Computed values

triclinic PbAuO₂ [P1̄] by r2SCAN → atomic volume 17.3 Å³/atom
tetragonal Nb₁₄MoGa [P4/mmm] by r2SCAN → Bader partial charge averaged over Nb sites 0.11 e, Bader partial charge averaged over Mo sites -0.65 e, Bader partial charge averaged over Ga sites -0.86 e
monoclinic MnPt₄ [C2/m] by r2SCAN → density of states at the Fermi level with spin-orbit coupling 0.85 per eV per atom, E_coh (SOC) 5.15 eV atom⁻¹
orthorhombic DyPtGe₂ [Immm] by r2SCAN → density of states at the Fermi level with spin-orbit coupling 0.26 per eV per atom
Rb2Nd2PaS6 [C2/m] by r²SCAN+rVV10 → electron density-of-states effective mass 1.0 m₀, effective density of states for electrons at T = 300 K 2.6e+19 cm^-3, E(next same-spin CB) − E(lowest CB) 0.06 eV, ΔE from CBM to opposite-spin CBM 0.08 eV, hole effective mass mp* 28 m₀, effective hole mass for density of states calculations 8.6 m₀
tetragonal ThCo₂As₂ [P4/nmm] by r2SCAN → largest on-site spin moment (sphere-integrated) 1.02 μ_B
orthorhombic GaAlO₃ [Pna2₁] by r²SCAN shifted to the HSE06 gap → long-wavelength limit of the optical refractive index n∞ 1.79, high-frequency dielectric constant 3.21, n(589 nm) 1.81, long-wavelength refractive-index anisotropy 0.027, birefringence at 589 nm 0.027, Abbe number 60
monoclinic BaSrCrO₄ [P2₁/m] by r²SCAN+U → energy separation to the next valence band of the same spin 0.00 eV
monoclinic Ra₂VBr₆ [P2₁/c] by r²SCAN+U+rVV10 shifted to the HSE06 gap → photon energy at which the direct absorption coefficient reaches 1 μm⁻¹ 5.10 eV, calculated absorption edge offset above Eg 0.95 eV, photon energy at which the direct absorption coefficient reaches 10 μm⁻¹ 5.89 eV, absorption coefficient at 589 nm from direct transitions 0.00 per μm, ideal solar cell efficiency for a 0.5 μm thick absorber with direct absorption only 0.0 %
rhombohedral Ag₄BiP₁₀ [R3m] by r2SCAN → modulus of rigidity (G) 25.2 GPa, modulus of elasticity in tension 66.3 GPa, Poisson's ratio ν 0.31, ρ 5.03 g/cc, bulk modulus (K) 58.7 GPa, universal elastic anisotropy (AU) 1.5
orthorhombic Sc₃Ir₂Zn [Cmmm] by r2SCAN → unscreened plasma energy of the conduction electrons 4.50 eV, smallest eigenvalue of the unscreened plasma frequency tensor 4.14 eV, lowest plasmon excitation energy 13.32 eV, negative of the ratio of the real to the imaginary part of the permittivity at 633 nm 0.21, solar absorptance at zero transmittance 42 %, visible light transmittance of a 10 nm film 30 %
monoclinic Cu₂ZnSiTeSe₃ [Cm] by r2SCAN → ratio of bulk to shear moduli (K/G) 2.22, longitudinal elastic wave velocity (vl) 4.45 km/s, shear wave velocity 2.36 km/s, mean sound velocity vm 2.64 km/s, Debye characteristic temperature 279 K, minimum lattice thermal conductivity 0.64 W/m-K
triclinic ZnMo₂O₄ [P1̄] by r²SCAN+U → Bader partial charge averaged over Zn sites 0.68 e, Bader partial charge averaged over Mo sites 2.15 e, Bader partial charge averaged over O sites -1.25 e
tetragonal ZrTiGe₂Sb₂ [P4mm] by r2SCAN → modulus of rigidity (G) 82.1 GPa, modulus of elasticity in tension 196 GPa, Poisson's ratio ν 0.19, ρ 7.30 g/cc, bulk modulus (K) 106 GPa, universal elastic anisotropy (AU) 0.12
monoclinic C₁₄H₁₂N₆O₆Zn [P2₁/c] by r²SCAN+rVV10 → convex hull distance ΔE_hull 199 meV per atom, cohesive energy Ec 5.07 eV atom⁻¹, ρ 2.02 g/cc
In2(C2O4)3·6H2O [P21/c] by r²SCAN+rVV10 → mean In Bader volume 11.4 Å^3, mean H Bader volume 1.7 Å^3, mean C Bader volume 4.7 Å^3, mean O Bader volume 15.7 Å^3